DFT results

| formula | system | functional | remark | gallium-71 quadrupolar coupling C_Q [MHz] |
|---|---|---|---|---|
| amorphous InGaZnO4 of low density (5.24 g/cm³) | Ga atom (bonded to 4 O; 3.13 Å from the defect) at an O vacancy (charge 0; the missing O was bonded to 2 In and 1 Ga; nearest metals In at 2.4 Å, In at 2.5 Å, Ga at 3.1 Å, Ga at 3.4 Å and In at 3.5 Å) | HSE06 on r2SCAN geometries | such values missed their lab check; a learned potential made the glass; the sign means little, as η is near 1 | -15.2 |